{"compound": "Sr5Pb3F", "space_group": "Fmmm", "system": "As substituting for Pb (9-fold site), 1 in 12", "method": "r²SCAN", "cell length a [angstrom]": 12.27, "cell parameter along the b axis [angstrom]": 12.25, "length of lattice vector c [angstrom]": 15.90, "average distance from the dopant site to its 9 nearest neighbors [angstrom]": 3.370, "relative change in volume per atom [%]": -1.601}
{"compound": "MgCu2O3", "space_group": "Pmmn", "system": "Cr substituting for Cu, 1 in 16", "method": "r²SCAN", "cell length a [angstrom]": 4.025, "cell parameter along the b axis [angstrom]": 9.338, "length of lattice vector c [angstrom]": 3.170, "average distance from the dopant site to its 4 nearest neighbors [angstrom]": 1.974, "relative change in volume per atom [%]": -0.358}
{"compound": "D019 Ti3In", "method": "r²SCAN", "cell length a [angstrom]": 5.904, "length of lattice vector c [angstrom]": 4.777, "lab value": "a = 5.92 Å (D0_19 (Ni3Sn type), 298 K, X-ray diffraction)"}
{"compound": "intermetallic LaCo", "space_group": "R-3m, No. 166", "system": "Au at the Co position, 1 in every 14 substituted", "method": "r²SCAN", "cell length a [angstrom]": 4.031, "length of lattice vector c [angstrom]": 22.40, "average distance from the dopant site to its 3 nearest neighbors [angstrom]": 2.539, "relative change in volume per atom [%]": 2.262}
{"compound": "Al5As3Sb2", "space_group": "Cm, No. 8", "method": "r²SCAN", "cell length a [angstrom]": 7.180, "cell parameter along the b axis [angstrom]": 20.83, "length of lattice vector c [angstrom]": 4.153}
{"compound": "Ag5Sn2", "space_group": "P-1", "method": "r²SCAN", "cell length a [angstrom]": 5.208, "cell parameter along the b axis [angstrom]": 7.245, "length of lattice vector c [angstrom]": 7.705}
{"compound": "silver tetrathioarsenate (Ag3AsS4)", "space_group": "I-42m, No. 121", "method": "r²SCAN", "cell length a [angstrom]": 5.726, "length of lattice vector c [angstrom]": 11.10}
{"compound": "SnGe2As4", "space_group": "P-42m, No. 111", "system": "Ga at the Sn position, 1 in every 4 substituted", "method": "r²SCAN", "cell length a [angstrom]": 5.494, "length of lattice vector c [angstrom]": 5.684, "average distance from the dopant site to its 4 nearest neighbors [angstrom]": 2.477, "relative change in volume per atom [%]": -1.945}
{"compound": "Ba5Pt2In", "space_group": "Fmmm", "method": "PBEsol", "cell length a [angstrom]": 11.99, "cell parameter along the b axis [angstrom]": 12.01, "length of lattice vector c [angstrom]": 15.73}
{"compound": "BaTiNiP2 (barium titanium nickel phosphide)", "space_group": "I-4m2, No. 119", "method": "r²SCAN", "cell length a [angstrom]": 3.934, "length of lattice vector c [angstrom]": 13.05}
{"compound": "In3GaP2Sb2", "space_group": "P3m1, No. 156", "system": "Sn at the In position (next to 3 P and 1 Sb), 8.33% Sn substitution", "method": "r²SCAN", "cell length a [angstrom]": 4.345, "length of lattice vector c [angstrom]": 14.18, "average distance from the dopant site to its 4 nearest neighbors [angstrom]": 2.713, "relative change in volume per atom [%]": 0.716}
{"compound": "intermetallic MgGa6Al", "space_group": "P4/mmm, No. 123", "system": "Sn at the Ga position (next to 8 Ga and 4 Mg), 4.17% Sn substitution", "method": "r²SCAN", "cell length a [angstrom]": 4.140, "length of lattice vector c [angstrom]": 8.314, "average distance from the dopant site to its 12 nearest neighbors [angstrom]": 3.026, "relative change in volume per atom [%]": 1.723}
{"compound": "Ge2SSe", "space_group": "P3m1", "system": "As substituting for S (site 1 of 3), 1 in 12", "method": "PBEsol", "cell length a [angstrom]": 3.826, "length of lattice vector c [angstrom]": 19.45, "average distance from the dopant site to its 6 nearest neighbors [angstrom]": 2.683, "relative change in volume per atom [%]": -0.319}
{"compound": "Cu3AsS4", "space_group": "P-43m, No. 215", "system": "Be at the As position, 1 in every 4 substituted", "method": "r²SCAN", "cell length a [angstrom]": 5.217, "average distance from the dopant site to its 4 nearest neighbors [angstrom]": 2.137, "relative change in volume per atom [%]": -2.370}
{"compound": "intermetallic TiNi5", "space_group": "Cmmm, No. 65", "method": "r²SCAN", "cell length a [angstrom]": 3.535, "cell parameter along the b axis [angstrom]": 10.56, "length of lattice vector c [angstrom]": 3.565, "crystal density [g/cm³]": 8.515, "average nearest-neighbour interatomic distance [angstrom]": 2.472, "minimum interatomic distance [angstrom]": 2.439}
{"compound": "Ga6AlAs4Sb3", "space_group": "Cm, No. 8", "method": "r²SCAN", "cell length a [angstrom]": 7.195, "cell parameter along the b axis [angstrom]": 4.154, "length of lattice vector c [angstrom]": 23.87}